Simulation summary

## bond-breaking step RuO₂* → RuO* + O* on carbon-precovered ruthenium (0001), 3.9 C nm⁻², 1.02 nm² cell
RPBE//rev-vdW-DF2 results
remark: the search may have missed a lower arrangement of the layer; any barrier to entering the layer is left out
transition-state energy relative to the gas-phase reactant: -3.16 eV

## gas-phase reaction Al(CH2CHCH2)(CH3)2 → Al(CH3)2 + CH2CHCH2
r2SCAN-D4//PBE0-D3(BJ) results
remark: not checked against measurements
reaction enthalpy at 298 K: 265.6 kJ mol⁻¹

## bare rutile SnO2(110), surface O atom (bonded to 2 Sn, and to Mo of the adsorbate; level with the adsorbate-free surface's top heavy atom) beside the adsorbed product of the step MoO2Cl2 → MoO2Cl* + Cl*, coverage 0.78 per nm²
r2SCAN ΔSCF on r2SCAN+rVV10 geometries results
remark: its lab check passed, but had no case like this; the product may have lower forms
binding energy Eb of the oxygen 1s level with respect to the vacuum level of the surface without adsorbates (calibrated to one measured line): 536.71 eV
O 1s relative binding energy (substrate line set to zero): -0.23 eV
initial-state part of BE(O 1s) − BE(substrate O 1s): -0.04 eV
final-state (screening) contribution to the O 1s binding energy shift from the substrate line: -0.19 eV

## splitting of adsorbed SiH₂I₂ into adsorbed SiH₂I and one iodine adatom on the silicon-terminated (10-11) plane of hexagonal MoSi₂
optB88-vdW//rev-vdW-DF2 results
remark: the same calculation in rev-vdW-DF2 missed its lab check; the surface itself rearranges
forward activation barrier from the adsorbed reactant: 0.41 eV
transition-state energy relative to the gas-phase reactant: -0.32 eV

## gas-phase dissociative ionization e⁻ + AlCl3(SMe2) → AlCl2(SMe2)⁺ + Cl + 2 e⁻
ωB97M-V//ωB97X-D3(BJ) results
remark: not checked against measurements
thermodynamic threshold (T = 0 K): 11.24 eV

## reactant complex of the gas-phase reaction Hf(MeCp)2(CH3)2 + Si(O)(OSiH3)2 → Hf(OSi(CH3)(OSiH3)2)(MeCp)2(CH3), singlet; second reactant: a molecular model of a silanone, which is an Si=O; surface modeled: silica
PW6B95-D3(BJ)//ωB97X-D3(BJ) results
remark: not checked against measurements
H_rel (298 K, separated reactants as zero): -109.9 kJ mol⁻¹

## bare (100) face of TiN, N atom (in C3H8N; bonded to 2 C, and to Ti of the surface) of the adsorbed product of the step Hf(NEtMe)4 → Hf(NEtMe)3* + NEtMe*, coverage 0.86 per nm²
RPBE ΔSCF on r2SCAN+rVV10 geometries results
remark: its lab check passed, but had no case like this; the product may have lower forms; the hole is probably overscreened in this small cell
N 1s core-electron binding energy (CEBE) from EF on a scale anchored to one measured line: 397.93 eV
N 1s relative binding energy (substrate line set to zero): 0.71 eV

## CuAl2 in I4/mcm, Mn on Al's site
r2SCAN + defect scattering theory results
remark: not checked against measurements; the functionals differ widely
orientationally averaged specific residual resistivity (dilute limit): 5.22 μΩ cm per at.%
dρ_0,a/dc (c → 0): 5.51 μΩ cm per at.%
c-axis residual resistivity per atomic percent in the dilute limit: 4.66 μΩ cm per at.%

## H₂S on the dehydroxylated, siloxane-bridged α-quartz SiO₂(0001) surface, coverage 0.70 per nm², intact
RPA@PBEsol//r2SCAN+rVV10 results
remark: not checked against measurements
E_slab+ads − E_slab − E_ads,free: -0.13 eV

## zinc-blende ZnSe in F-43m, cubic, Cr_Zn
r2SCAN results
minimum Cr–Se interatomic distance in charge state +2: 2.39 angstrom
off-center displacement of Cr (charge state +2): 0.06 angstrom
minimum Cr–Se interatomic distance in charge state +1: 2.45 angstrom
off-center displacement of Cr (charge state +1): 0.08 angstrom
minimum Cr–Se interatomic distance in charge state 0: 2.49 angstrom
off-center displacement of Cr (charge state 0): 0.02 angstrom

## monoclinic P21/c Hf₀.₇₅Zr₀.₂₅O₂ with 6.25% cation-site Sr doping and 3.12% of O sites vacant for charge compensation, stress-free, one quasi-random Hf23Zr7Sr2O62 cell
r2SCAN+rVV10 results
effective coordination number of O: 3.3
mean bond length at O sites: 2.129 angstrom

## gas-phase reaction MoCpMe(CO)3 → MoCpMe(CO)2 + CO
PBE0-D3(BJ) results
d_reactant(Mo-C), leaving ligand: 1.973 angstrom
total WMBO to the leaving ligand: 1.03
relaxed bond stiffness (inverse compliance) of the bond being cleaved: 289 N/m
Bader charge of the leaving ligand in the reactant: -0.28 e
De (frozen fragment geometries): 254 kJ mol⁻¹

## free-standing Al₂O₃(001) (θ parent phase, C2/m, thickness of 6 cation layers), indexed on a 11.8 × 2.9 × 5.6 Å cell, 2×1 cell, with 2 × (O replaced by NH) on each face per 34 Å² cell
LDA on r2SCAN+rVV10 geometries results
remark: not checked against measurements; sensitive to the arrangement of H
vacuum-level difference ΔE_vac between the two sides (absolute value): 0.00 eV

## the sublimation Al2(C8H15N2)2(Et)4(s) → Al2(C8H15N2)2(Et)4(g) (C8H15N2 has SMILES CCC(C)N=C1CCC[N-]1), molecular crystal, space group P21/c, 2 formula units per primitive cell
PBE0-D4//rev-vdW-DF2 results
remark: the same calculation in rev-vdW-DF2 missed its lab check on differences between like compounds
energy of sublimation in the static-lattice approximation: 134.1 kJ mol⁻¹
Δ_subH at 298 K (approximated by static Δ_subE − 2RT): 129.1 kJ mol⁻¹
D4 dispersion contribution to the static sublimation energy: 156.5 kJ mol⁻¹

## gaseous MoCl4(NCMe)2⁺, doublet, cation of: bis(acetonitrile)tetrachloromolybdenum
ωB97X-D3(BJ) results
ZPE: 2.753 eV

## amorphous mixed oxide of indium, gallium and zinc in the atomic proportions 2:2:1, Zn atom (bonded to 4 O; 3.38 Å from the defect) at interstitial H (charge +1; as a hydroxyl; nearest metals Zn at 2.3 Å, Zn at 2.5 Å, In at 2.7 Å, Ga at 2.9 Å and Ga at 3.0 Å)
LAK on r2SCAN geometries results
remark: such values missed their lab check; a learned potential made the glass; includes a lasting rearrangement of the glass
QCC C_Q for Zn-67: 18.0 MHz